Formula	System	Theory	Remark	lg of the uptake rate on surface-oxidised Cu relative to that on SiOCH, at 250 °C	lg of the uptake rate on surface-oxidised Cu relative to that on SiOCH, at 350 °C
Cu with native oxide, represented by Cu₂O(100) bearing 5.6 bridging OH/nm², compared to SiOCH-like methylated a-SiO₂ bearing 2.8 Si-CH₃/nm² and 1.4 OH/nm²	initial uptake of bis(ethylcyclopentadienyl)ruthenium after the inhibitor (dimethylamino)trimethylsilane (100 Pa; a layer with a one-molecule gap in each cell wherever it stays, which leaves SiOCH with none), precursor partial pressure 10 Pa	transition-state theory on optB88-vdW//r²SCAN+rVV10 (no better than guessing on published processes)	r2SCAN+rVV10 missed its lab check on sticking probabilities; first steps on ideal surfaces, not a film's selectivity; one patch of a glass that a learned potential made; the slab may have a lower form; this approach missed its lab check on selectivity; uptake on SiOCH may be too high; uptake on oxidised Cu is rough	2.6	1.3